formula & symmetry & case & functional & remark & isotropic ⁹¹Zr hyperfine coupling a [MHz] \\
\hline
monoclinic ZrO2 & P21/c & N on O's site next to N on O's site, charge -1, spin 1/2, on the O site with 4 Zr at a mean 2.21 Å and the O site with 4 Zr at a mean 2.21 Å, about Ci symmetry, nucleus: Zr with 5 O at 2.07 to 2.30 Å and 2 N at 2.12 to 2.26 Å, 2.12 Å from the atom with the most spin, mean of 2 alike & DFT-HSE06 & this charge is never the stable one; the isotropic part is numerically unsure by about 3 MHz; the isotropic part lacks core polarization & 11.3 \\